First-principles data

Al<sub>2</sub>Y<sub>6</sub>N in No. 225
functional: r²SCAN
longitudinal sound speed in the polycrystalline material: 5.250 km s⁻¹
isotropic aggregate V<sub>S</sub>: 3.147 km s⁻¹
θ<sub>D</sub> from the mean sound velocity: 356.5 K

Al4N3P in Pm
functional: PBEsol
longitudinal sound speed in the polycrystalline material: 9.320 km s⁻¹
isotropic aggregate V<sub>S</sub>: 5.194 km s⁻¹
θ<sub>D</sub> from the mean sound velocity: 742.1 K

SnCu<sub>4</sub>In in No. 216
functional: PET-OMat-S (machine-learned potential)
longitudinal sound speed in the polycrystalline material: 3.832 km s⁻¹
isotropic aggregate V<sub>S</sub>: 1.819 km s⁻¹
θ<sub>D</sub> from the mean sound velocity: 244.2 K

Rh<sub>3</sub>K<sub>3</sub>Te<sub>5</sub>Se in No. 8
functional: PBEsol
longitudinal sound speed in the polycrystalline material: 3.610 km s⁻¹
isotropic aggregate V<sub>S</sub>: 2.004 km s⁻¹
θ<sub>D</sub> from the mean sound velocity: 222.9 K

In<sub>8</sub>Bi<sub>2</sub>NiCu in No. 139
functional: PBEsol
longitudinal sound speed in the polycrystalline material: 3.025 km s⁻¹
isotropic aggregate V<sub>S</sub>: 1.324 km s⁻¹
θ<sub>D</sub> from the mean sound velocity: 151.8 K

Mo<sub>2</sub>Cr<sub>2</sub>ZrHf in No. 44
functional: PBEsol
longitudinal sound speed in the polycrystalline material: 5.440 km s⁻¹
isotropic aggregate V<sub>S</sub>: 2.576 km s⁻¹
θ<sub>D</sub> from the mean sound velocity: 341.8 K

Ga<sub>2</sub>CuLiSeS<sub>3</sub> in No. 1
functional: PBEsol
longitudinal sound speed in the polycrystalline material: 4.931 km s⁻¹
isotropic aggregate V<sub>S</sub>: 2.606 km s⁻¹
θ<sub>D</sub> from the mean sound velocity: 321.7 K

BeZn2SeTeS in Cm
functional: PBEsol
longitudinal sound speed in the polycrystalline material: 4.720 km s⁻¹
isotropic aggregate V<sub>S</sub>: 2.583 km s⁻¹
θ<sub>D</sub> from the mean sound velocity: 310.2 K